When interstitial Ar in zinc-blende InP in F-43m (with the pure elements as reservoirs) is calculated with r2SCAN+rVV10 with HSE06 band edges (remark: a lower state may be missing; not checked against measurements), the formation energy with the Fermi level at midgap is 3.72 eV and the most stable charge state with the Fermi level at midgap is 0.00 e.
When the reaction O-[C3H9Si]* + HfCl4 → O-HfCl3* + [C3H9Si]Cl at a full inhibitor layer of (dimethylamino)trimethylsilane (bound by SiMe3(NMe2) + H* → SiC3H9* + C2H7N; 3.4 per nm²), less one molecule per cell, on a-TiO2 slab with 4.1 surface OH per nm² (supercell area of 1.46 nm²) is calculated with ωB97M-V//r2SCAN+rVV10 (remark: not checked against measurements; one patch of a glass that a learned potential made), the ΔETS (vs. separated reactants) is -0.13 eV, the ETS − EIS, with the adsorbed state as initial state (IS) is 1.84 eV, the reaction energy from the separated reactants to the adsorbed products is -0.99 eV and the reaction energy to the fully separated products, referenced to the separated reactants is 0.16 eV.
We ran r2SCAN+rVV10 on HF adsorbed on bare Cu(100) (coverage 0.99 per nm², intact) and found that its shortest adsorbate–surface F–Cu distance is 2.55 Å and its maximum adsorption-induced F–H bond length change is 0.017 Å.
When the gas-phase dissociative ionization e⁻ + GaH2(OSiMe3) → GaH2⁺ + OSiMe3 + 2 e⁻ is calculated with CCSD(T)//ωB97X-D3(BJ) (remark: not checked against measurements), the Eth (thermochemical, 0 K) is 11.92 eV.
We ran HISS on an N dangling bond (backed by three Ga) near the interface of Al2O3 on Al0.25Ga0.75N(0001) (1.0 Å into the Al0.25Ga0.75N from interface 2, the N face, (000-1), of Al0.25Ga0.75N against Al2O3, total charge 0, reaction: N• + H2 → N-H + H) (remark: one path at one site in one model; not checked against measurements) and found that its energy change from the isolated neutral dangling bond and gaseous H2 to the initial state is 0.52 eV, its final-state energy relative to the isolated neutral dangling bond and gas-phase H2 is 0.02 eV and its reaction energy from isolated reactants to isolated products is -0.30 eV.
When the aqueous equilibrium [Zn(C2HO4)(H2O)4]⁺ ⇌ [Zn(C2O4)(H2O)4] + H⁺ (ligand, in any protonation state: oxalate) is calculated with PBE0-D3(BJ)/SMD//B3LYP-D4 with no outer waters and a literature proton hydration energy (remark: the same calculation in ωB97M-V/SMD missed its lab check; the method's mean absolute error on like measurements is 4.1 log units), the −log₁₀ Ka (T = 25 °C) is 1.0.
When the reaction W(CH3NCH2)(N(CH3)2)* → W(N(CH3)2)* + CH3NCH2* on W(110) is calculated with optB88-vdW//rev-vdW-DF2 (remark: this method puts whole depositions too far uphill), the energy of reaction with all species adsorbed separately is 0.66 eV.
When La-doped tetragonal ZrO2 (P42/nmc, 6.25% cation substitution, 1.56% of O sites vacant for charge compensation) with dopants sequentially filling adjacent cation planes perpendicular to the b axis of the polar phase (unstrained Zr30La2O63 supercell) is calculated with r2SCAN+rVV10 (remark: this method missed its lab check), the energy relative to the polar o-phase (Pca2_1) is 8.2 meV per formula unit.
We ran r2SCAN+rVV10 on the etch step (*Si)SiBr3 → *SiBr + SiBr2(g) (SiBr2 leaving; once the site has reacted with 2 HBr) on Si(100)-(2×1):Br with one Br on each dimer atom (cell area 1.18 nm²) (remark: not checked against measurements; includes the strain of a crowded layer) and found that its ΔE_rxn (to adsorbed products) is 0.11 eV.
When the etch step CF3I(g) → CF3 (on 1 O and 2 Sr) + I (on 2 Sr) (CF3I breaking its C-I bond) on bare tetragonal SrTiO3(001), SrO-ended (1.21 nm² cell) is calculated with rev-vdW-DF2//r2SCAN+rVV10 (remark: not checked against measurements), the adsorption energy before reaction (negative if bound) is -0.88 eV and the reaction energy relative to the separated reactants is -3.32 eV.
We ran LDA on the antipolar Pbca phase of HfO2 with In and Nb substituted on 3.12% and 3.12% of the cation sites, respectively (zero pressure, one Hf30InNbO64 SQS) (remark: not checked against measurements) and found that its energy relative to the polar o-phase (Pca2_1) is -18.8 meV per formula unit.
When the Si adatom on Ru/Si-terminated CsCl-type RuSi(110) (ideal cut) is calculated with r²SCAN (remark: not checked against measurements), the effective formation energy at 300 °C relative to the stoichiometric bulk crystal is 0.17 eV.
We ran r2SCAN+rVV10 on a free-standing (112) film of 16 cation layers cut from tetragonal (P42/nmc) Hf0.5Zr0.5O2 (indexed on a 3.6 × 3.6 × 5.2 Å cell, Hf and Zr in alternate planes, bare) (remark: not checked against measurements; it may have no barrier to the lower form; only metastable) and found that its average cation Bader charge in cation layer 7 from the surface (averaged over both surfaces) is 2.68 e and its average cation Bader charge in cation layer 8 from the surface (averaged over both surfaces) is 2.68 e.
When antiparallel bilayer PtS2 with AbC AcB stacking (out-of-plane pressure of 4 GPa, stacking labeled bottom to top, anions in uppercase) is calculated with rev-vdW-DF2 (remark: not checked against measurements), the theoretical bandgap is 0.85 eV.
When the etch step (*O)3Si(OH) + HCl(g) → (*O)2SiCl(OH) + *OH (HCl breaking the Si-O back bond) on amorphous SiO2 bearing 2.1 trimethylsiloxy groups and 2.1 OH groups per nm² (surface Si with pre-reaction bonds to O of 1.61, 1.61, 1.62 and 1.65 Å, of which the 1.65 Å one breaks, lateral cell area 1.45 nm²) is calculated with transition-state theory on rev-vdW-DF2//r2SCAN+rVV10 (remark: r2SCAN+rVV10 missed its lab check on barriers; one patch of a glass that a learned potential made; one site of one small amorphous model; the reference surface relaxed to a lower form), the base-10 logarithm of the reaction rate in s⁻¹ per unoccupied site, starting from the gaseous reactant at 1 Torr and 25 °C is -26.8, the base-10 logarithm of the reaction rate in s⁻¹ per unoccupied site, starting from the gaseous reactant at 1 Torr and 250 °C is -14.4, the base-10 logarithm of the reaction rate in s⁻¹ per unoccupied site, starting from the gaseous reactant at 1 Torr and 600 °C is -7.7, the base-10 logarithm of the first-order rate constant in s⁻¹ for reaction of the adsorbed reactant at 25 °C is -21.2, the base-10 logarithm of the first-order rate constant in s⁻¹ for reaction of the adsorbed reactant at 250 °C is -7.0 and the base-10 logarithm of the first-order rate constant in s⁻¹ for reaction of the adsorbed reactant at 600 °C is 0.5.
We ran CCSD(T)//ωB97X-D3(BJ) on the gas-phase dissociative electron attachment e⁻ + Si(OMe)2 → Si(OMe)⁻ + OCH3 (remark: not checked against measurements) and found that its Eth (thermochemical, 0 K) is 4.37 eV.
When Mo on the Si site at the Σ11 (113)[1-10] symmetric tilt grain boundary in fluorite CoSi2 (0.94 nm² per solute atom) is calculated with PBEsol (remark: not checked against measurements; the fracture surfaces are metastable), the change in ideal work of separation per segregant atom, Rice-Wang thermodynamic model, segregant at its most favourable site on either fracture surface (negative if embrittling) is -0.62 eV.
When AlHI2* on Al/Co-terminated CoAl(110) is calculated with detailed balance with unit sticking on optB88-vdW//rev-vdW-DF2 (remark: the same calculation in rev-vdW-DF2 missed its lab check on binding energies; an adsorbate has partly split; some starts fell apart, so it may be short-lived), the log₁₀ of the desorption rate coefficient in s⁻¹ at 200 °C is -16.5, the log₁₀ of the desorption rate coefficient in s⁻¹ at 300 °C is -10.7 and the log₁₀ of the desorption rate coefficient in s⁻¹ at 400 °C is -6.6.
When Pt_5 on clean W-terminated WC(0001) (minimum-energy configuration found, non-reacted with the surface) is calculated with PBEsol (remark: the same calculation in r2SCAN+rVV10 missed its lab check; a larger cell may hold a lower, longer shape; the program warned about an electronic state), the mean adsorption energy per atom relative to free atoms (positive = exothermic) is 7.09 eV.
When the gas-phase reaction WCp2H2 + NH3 → WCpH2(NH2) + CpH is calculated with transition-state theory on CCSD(T)//PBE0-D3(BJ) (remark: not checked against measurements; the saddle lies below the separated products; the barrier from the reactants' complex may be much higher), the log10 of the pseudo-first-order rate constant in s⁻¹ at 100 Pa of co-reactant and 200 °C is -19.1, the log10 of the pseudo-first-order rate constant in s⁻¹ at 100 Pa of co-reactant and 300 °C is -15.3 and the log10 of the pseudo-first-order rate constant in s⁻¹ at 100 Pa of co-reactant and 400 °C is -12.7.
When NiBr2 (nickel bromide) in R-3m is calculated with rev-vdW-DF2 (remark: open d shells are described poorly without a U), the d_min(Br-Ni) is 2.537 Å.
We ran r2SCAN+rVV10 on polar Pca2₁ ZrO2 containing In on 6.25% of cation sites together with compensating O-site vacancies on 1.56% of O sites ((111) film with εxx = εyy = 0% in the film plane, one quasirandom Zr30In2O63 supercell, monodomain, index 1 for the long axis, index 3 for the polarization direction relative to fluorite) and found that its clamped-ion piezoelectric constant e33 is 0.61 C/m2, its ion-relaxation contribution to e33 is -2.02 C/m2 and its C33 at fixed internal atomic coordinates is 421 GPa.
We ran LAK on r2SCAN geometries on an O atom (bonded to 3 In and 1 Ga; 3.61 Å from the defect) at interstitial H (charge -1; as a hydroxyl; nearest metals Zn at 2.5 Å, Zn at 2.6 Å, Ga at 2.7 Å, Zn at 2.8 Å and Ga at 3.2 Å) in melt-quenched amorphous InGaZnO4 (quench rate 3 K/ps) (remark: such values missed their lab check; a learned potential made the glass; metals trap two of the electrons, and in HSE06 such forms are almost never as stable as charge +1; includes a lasting rearrangement of the glass) and found that its electric quadrupole coupling constant C_Q of the O-17 nucleus is -2.02 MHz.
We ran RPBE//rev-vdW-DF2 on PH3 adsorbed on the Al-terminated θ-CuAl2(001) surface (remark: the same calculation in rev-vdW-DF2 missed its lab check) and found that its surface binding energy of the adsorbate, Eb (negative if bound) is -0.17 eV.
We ran r2SCAN-D4//ωB97X-D3(BJ) on the gas-phase dissociative electron attachment e⁻ + HfCl4(NMe3) → HfCl3(NMe3)⁻ + Cl (remark: not checked against measurements) and found that its Eth (thermochemical, 0 K) is 4.62 eV.
We ran r2SCAN+SOC on BaSn in Cmcm (r2SCAN-optimized geometry with lattice parameters c < a < b) and found that its ⟨vF⟩ is 4.50 ×10⁵ m/s.
When the reaction SiH3CH3(g) + H* → SiH2CH3* + H2(g) (exchange with a surface group; the two bonds swap partners) at a surface Ge atom next to Ge on H-covered Si(001)-2×1 (2.36 nm² cell) is calculated with r2SCAN+rVV10 (remark: its k-points omit Γ, so the gap may be too wide), the vacuum-aligned lowest empty level of the slab after reaction and purge of any gaseous product is -3.26 eV.
We ran HSE06 on a Ru dopant on a Ga site in wurtzite gallium nitride in P63mc (μ_tot(q = +2) = 1 μB, μ_tot(q = +1) = 0 μB) and found that its mass-weighted displacement ΔQ between charge states +2 and +1 is 1.05 amu^½ Å and its maximum atomic displacement between charge states +2 and +1 is 0.06 Å.
When the reaction O-H* + WCl5 → O-WCl4* + HCl at a full inhibitor layer of aniline (bound by aniline + OH* → C6H6N* + H2O; 4.5 per nm²), less one molecule per cell, on a-Al2O3 slab with 7.2 surface OH per nm² (supercell area of 1.11 nm²) is calculated with r2SCAN+rVV10 (remark: a surface atom is drawn up, over an unknown barrier; an unconfirmed saddle; one patch of a glass that a learned potential made; the slab has a lower form), the reacting H-Cl distance at the transition state is 1.44 Å, the reacting W-O distance at the transition state is 1.99 Å, the reacting O-H distance at the transition state is 1.38 Å and the reacting W-Cl distance at the transition state is 3.78 Å.
When the gas-phase dissociative ionization e⁻ + CoOF2 → CoOF⁺ + F + 2 e⁻ is calculated with B2GP-PLYP-D3(BJ)//ωB97X-D3(BJ) (remark: not checked against measurements; a ground state's spin is unsure), the Eth (thermochemical, 0 K) is 15.16 eV.
When Pd5ZnP in P4/mmm is calculated with r2SCAN + Boltzmann transport (remark: this method missed its lab check), the phonon-limited electrical resistivity along a at 373 K is 16.7 uOhm cm, the electron-phonon resistivity at 373 K along [001] is 13.7 uOhm cm and the directionally averaged electron-phonon resistivity at 373 K is 15.6 uOhm cm.
When EtCOOH adsorbed on bare RuAl(110) (undissociated, 1.00 molecules/nm²) is calculated with rev-vdW-DF2 (remark: the same calculation in r2SCAN+rVV10 missed its lab check), the adsorption energy, negative when adsorption is favourable is -0.94 eV.